{"formula": "LaGaSc2O6", "sg": "R3, #146", "case": "at the lattice parameters of LaGaAl2O6", "xc": "GGA-PBE", "shear modulus (Hill average) [GPa]": 84.40, "Young's modulus (Hill average) [GPa]": 228.8, "elastic constant C11 [GPa]": 417.8, "elastic constant C12 [GPa]": 248.3, "elastic constant C13 [GPa]": 194.3}